DFT results

formula  space group  method  result
Ti2NiPdSn2  Pm  r²SCAN shifted to the HSE06 gap  n∞ 4.67; ion-clamped dielectric constant 21.8; index of refraction at 589 nm 4.81; birefringence Δn at long wavelengths 0.063; birefringence at 589 nm 0.222; absorption threshold for vertical transitions at α = 1 μm⁻¹ 1.16 eV
LaAgSe2  P-421m, no. 113  r²SCAN+rVV10 shifted to the HSE06 gap  n∞ 2.66; ion-clamped dielectric constant 7.06; index of refraction at 589 nm 2.94; birefringence Δn at long wavelengths 0.104; birefringence at 589 nm 0.099; absorption threshold for vertical transitions at α = 1 μm⁻¹ 2.39 eV
Rb2Pb(SeO4)2  R-3m  r²SCAN shifted to the HSE06 gap + spin-orbit coupling  n∞ 1.80; ion-clamped dielectric constant 3.24; index of refraction at 589 nm 1.83; birefringence Δn at long wavelengths 0.009; birefringence at 589 nm 0.007; Vd 36
Sr2CeMnO6  P21/c, no. 14  r²SCAN+U shifted to the HSE06 gap  n∞ 2.23; ion-clamped dielectric constant 4.97; index of refraction at 589 nm 2.33; birefringence Δn at long wavelengths 0.015; birefringence at 589 nm 0.017; Vd 15
LiPbYF6  P-31c  r²SCAN shifted to the HSE06 gap  n∞ 1.57; ion-clamped dielectric constant 2.45; index of refraction at 589 nm 1.58; birefringence Δn at long wavelengths 0.006; birefringence at 589 nm 0.006; Vd 51
C6H8N2OS  P21/c, no. 14  r²SCAN+rVV10 shifted to the HSE06 gap  n∞ 1.75; ion-clamped dielectric constant 3.06; index of refraction at 589 nm 1.79; birefringence Δn at long wavelengths 0.224; birefringence at 589 nm 0.260; Vd 25
NH4CH2NS2 (ammonium carbamodithioate)  Pca21, no. 29  r²SCAN+rVV10 shifted to the HSE06 gap  n∞ 1.90; ion-clamped dielectric constant 3.59; index of refraction at 589 nm 1.96; birefringence Δn at long wavelengths 0.179; birefringence at 589 nm 0.210; Vd 19
Na2ZnCoF7  Imma, no. 74  r²SCAN+U shifted to the HSE06 gap  n∞ 1.50; ion-clamped dielectric constant 2.24; index of refraction at 589 nm 1.53; birefringence Δn at long wavelengths 0.017; birefringence at 589 nm 0.025; Vd 21
NbBr2F2  Immm, no. 71  r²SCAN+rVV10 shifted to the HSE06 gap  n∞ 2.11; ion-clamped dielectric constant 4.45; index of refraction at 589 nm 2.23; birefringence Δn at long wavelengths 0.553; birefringence at 589 nm 0.735; Vd 11
K2Li(NH2)3  P42/m, no. 84  r²SCAN shifted to the HSE06 gap  n∞ 1.58; ion-clamped dielectric constant 2.50; index of refraction at 589 nm 1.61; birefringence Δn at long wavelengths 0.016; birefringence at 589 nm 0.020; Vd 31
C14H10F3NO  P-1  r²SCAN+rVV10 shifted to the HSE06 gap  n∞ 1.80; ion-clamped dielectric constant 3.23; index of refraction at 589 nm 1.86; birefringence Δn at long wavelengths 0.388; birefringence at 589 nm 0.461; Vd 17
C12H28Cl2CuN4O10  P-1, no. 2  r²SCAN+rVV10 shifted to the HSE06 gap  n∞ 1.62; ion-clamped dielectric constant 2.63; index of refraction at 589 nm 1.64; birefringence Δn at long wavelengths 0.030; birefringence at 589 nm 0.035; Vd 62